| Crystal | Space group | Case | Theory | Remark | Result |
|---|---|---|---|---|---|
| ordered Al₀.₅Ga₀.₅As₀.₅P₀.₅ | Pmm2, no. 25 | (2+2) SL | PET-MAD-S 1.6+D3(BJ) (machine-learned potential) | - | volume 21 Å³/atom |
| Bi2Te2S | - | sheet, two layers, parallel, Te over S | DFT-LDA | - | calculated smallest direct gap 0.675 eV |
| PbSnSSe | P3m1, no. 156 | (3+3) SL | GGA-PBEsol | - | density of states within about 0.4 eV of the Fermi level 0.115 states/eV per atom |
| CoTe2 | - | sheet | GGA-PBEsol | - | density of states within about 0.2 eV of the Fermi level 0.702 states/eV per atom |
| platinum diselenide | - | sheet, 180°-twisted bilayer with Se directly above non-interfacial Se | PBE+D3(BJ) | doubtful | ionization energy 4.9 eV |
| CoFe₂Mn | Pmmm, no. 47 | - | GGA-PBE | - | lattice constant a 2.809 Å; lattice constant b 4.026 Å; lattice constant c 4.033 Å; density 8.213 g/cm³; mean distance to the nearest neighbour 2.455 Å; mean distance from Co to its 8 nearest neighbours 2.456 Å |
| TaSe2 | - | sheet, two layers, parallel, Se over a hollow | SCAN | - | work function 5.6 eV |
| WSeTe | - | sheet | r²SCAN | doubtful | electron affinity 3.9 eV |
| Sb2Te3 | - | sheet, two layers, turned 180°, Te over Te | HSE | - | electron affinity 4.1 eV |
| SnIn₅Cu₂ | P4mm, no. 99 | - | r²SCAN | - | density of states within about 0.4 eV of the Fermi level 0.357 states/eV per atom |
| ordered In₀.₇₅Al₀.₂₅As₀.₅P₀.₅ | Cm, no. 8 | (4+4) SL | revPBE | - | mean electron mass 0.04 m_e |
| AlInB2Sb4 | P-4m2 | 1 + 1 superlattice | PET-MAD-S 1.6 (machine-learned potential) | - | elastic constant C44 48.00 GPa |